Simulation summary

According to GGA-PBEsol, Zr$_{3}$AlS (space group Cmcm, orthorhombic) has a formation energy of -0.95 eV atom⁻¹.
According to GGA-PBEsol, Cr3Au (space group Cmmm) (remark: not the ground state; doubtful) has a formation energy of 0.31 eV atom⁻¹.
According to GGA-PBEsol, UNi$_{2}$Ge$_{2}$ (space group I4/mmm, tetragonal) (remark: not the ground state) has a formation energy of -0.38 eV atom⁻¹.
At the r²SCAN level, Re$_{2}$GaC (space group P6$_{3}$/mmc, hexagonal) shows a formation energy of 0.33 eV atom⁻¹.